## Ti$_{2}$Si$_{3}$Nb$_{2}$C$_{7}$ (#8), Mo$_{Nb}$ defect (site 2 of 2), site fraction 1/6
DFT-r2SCAN results
lattice constant a: 5.583 Å
lattice constant b: 3.223 Å
lattice constant c: 19.05 Å
mean distance from the doped site to its 4 nearest neighbours: 2.036 Å
change in volume per atom: -0.597 %

## MoW$_{3}$GeSi$_{7}$ (#44), Nb$_{W}$ defect (next to 1 Ge and 9 Si), site fraction 1/9
DFT-r2SCAN results
lattice constant a: 4.564 Å
lattice constant b: 9.132 Å
lattice constant c: 7.884 Å
mean distance from the doped site to its 10 nearest neighbours: 2.640 Å
change in volume per atom: 0.629 %